First-principles data

| compound | space group | method | energy width of the hyperbolic regime [eV] | chroma C* | CIELAB L* | CIELAB red–green component | CIELAB b* | minimum plasma energy over polarizations [eV] |
|---|---|---|---|---|---|---|---|---|
| Pd3Pb2S2 | #166 | r2SCAN+rVV10 | 0.00 | 1 | 74 | 0.00 | -1 | 1.74 |